Simulation summary

orthorhombic ordered Hf0.75Zr0.25Se2 (space group Amm2) (-1% biaxial strain in the (001) plane) was studied in DFT (PBEsol), where its longest distance from Se to its first shell of neighbours equals 3.357 Å and its strain normal to the (001) plane equals 0.640 %.
Sb2Se3 (space group Pnma) (-3% uniaxial strain along [001]) was studied in PBE+D3(BJ), where its longest distance from Se to its first shell of neighbours equals 2.785 Å and its mean transverse strain equals 1.019 %.
monoclinic MoSeO4 (space group P2/m) (at 5 GPa) was studied in DFT (PBEsol), where its longest distance from Se to its first shell of neighbours equals 2.072 Å and its change in volume equals -2.429 %.
ZrPtSe4 (space group P2/m) (at 1.5 GPa) was studied in r2SCAN+D3(BJ), where its longest distance from Se to its first shell of neighbours equals 2.677 Å and its change in volume equals -3.974 %.